First-principles data

| compound | space group | system | method | remark | result |
|---|---|---|---|---|---|
| rhombohedral YIr₂Zn | #160 | - | PET-OMat-S (machine-learned potential) | without LO-TO splitting | ω_max(Γ) 216 1/cm |
| tetragonal Mg₃Sc₄Rh | #123 | - | SOGGA11 | - | heat of formation -0.28 eV/atom |
| orthorhombic V₂MoO₈ | #35 | -1.5% [010] uniaxial strain | hybrid DFT (HSE06) | - | theoretical E_g (direct) 2.708 eV |
| triclinic Y₃ScS₈ | #1 | - | RS-DDH | - | theoretical band gap E_g 2.78 eV |
| trigonal ordered CsLaS₀.₅Se₁.₅ | #156 | - | WC | - | V/N 34.0 Å³/atom |
| monoclinic SrCaNBr | #10 | - | PET-OMAD-S (machine-learned potential) | - | V/N 22.0 Å³/atom |
| NbSiP | P4/nmm | - | PET-MAD-S 1.6 (machine-learned potential) | - | V/N 15.2 Å³/atom |
| tetragonal TiTaIn₂ | #123 | - | BLYP | doubtful: it includes the strain energy of another functional's geometry | heat of formation 0.16 eV/atom |
| thortveitite-type calcium pyroarsenate | - | - | HISS | - | theoretical band gap E_g 6.79 eV |
| MoPt4 | I4/m | -0.5% biaxial strain in the (001) plane | PET-OMat-S (machine-learned potential) | - | minimum optical phonon frequency ω_min at the Γ point (imaginary modes negative) 109.4 1/cm |
| rock-salt CdS | Fm-3m | -0.5% biaxial strain in the (110) plane | hybrid DFT (HSE06) | - | minimum optical phonon frequency ω_min at the Γ point (imaginary modes negative) 126.7 1/cm |
| trigonal CsYBiH | #156 | fixed CsInBiH cell | PET-MAD-S 1.6 (machine-learned potential) | without LO-TO splitting | ω_max(Γ) 1326 1/cm |